DFT results

In4AlSbAs4 (P1) was studied in PET-OMat-S (machine-learned potential), where its bulk modulus equals 48 GPa.

Ru2CoNiAl4 (Cmmm) was studied in PET-OMat-S (machine-learned potential), where its bulk modulus equals 175 GPa.

Ta2NbGe6 (C222) was studied in PET-OMAD-S (machine-learned potential), where its bulk modulus equals 155 GPa.

Ga3Al4P2As5 (Cm) was studied in PET-MAD-S 1.6+D3(BJ) (machine-learned potential), where its bulk modulus equals 72 GPa.

Sn3Si5 (P-43m) was studied in SevenNet-l3i5 (machine-learned potential), where its bulk modulus equals 53 GPa.

L12 Pd3Au (Pm-3m) was studied in GGA-PBE, where its bulk modulus equals 163 GPa.

Na2Li2Ta3NbO12 (R3) was studied in DFT-LDA, where its bulk modulus equals 128 GPa.

zinc-blende ZnS (F-43m) was studied in PBEsol+D3(BJ), where its bulk modulus equals 87 GPa. Measurements on it find a bulk modulus of 77 GPa (zincblende, low-temperature limit).

Within PET-OMAD-S (machine-learned potential), MgZnSe2 (P3m1) is found to have a bulk modulus of 53 GPa.

Within GGA-PBEsol, Mg2GeSiN4 (Pc) is found to have a bulk modulus of 168 GPa.

MnCoB2 (Pmn2_1) was studied in SevenNet-l3i5 (machine-learned potential), where its bulk modulus equals 270 GPa.

Within GGA-PBEsol, AlIn3S6 (R3) is found to have a bulk modulus of 84 GPa.

GaAl4P3As2 (R3m) was studied in GGA-PBEsol, where its bulk modulus equals 80 GPa.

Within GGA-PBEsol, Sn2GeSi2 (Imm2) is found to have a bulk modulus of 61 GPa.

Within PET-OMat-S (machine-learned potential), CdZnSSe (Pmm2) is found to have a bulk modulus of 54 GPa.

Within PET-MAD-S 1.6 (machine-learned potential), Hf2Zr2AuCu (C2/m) is found to have a bulk modulus of 106 GPa.

Cd2AlCr3S8 (R-3m) was studied in GGA-PBE, where its bulk modulus equals 81 GPa.

Within MACE-MPA-0 (machine-learned potential), Pb4Se3S (Pm-3m) is found to have a bulk modulus of 45 GPa.

Within PET-OMAD-S (machine-learned potential), MgZn2Si3N6 (P31m) is found to have a bulk modulus of 173 GPa.

Within PET-OMAD-S (machine-learned potential), WMoPt3Al7 (P312) is found to have a bulk modulus of 161 GPa.

Within GGA-PBEsol, Na4SiGeO6 (Cm) is found to have a bulk modulus of 61 GPa.

Within GGA-PBEsol, In2AlGaO6 (R3) is found to have a bulk modulus of 195 GPa.

BeCdSn2P4 (I-4) was studied in PET-MAD-S 1.6 (machine-learned potential), where its bulk modulus equals 69 GPa.

In6Sb3PAs2 (P3m1) was studied in PET-OMAD-S+D3(BJ) (machine-learned potential), where its bulk modulus equals 53 GPa.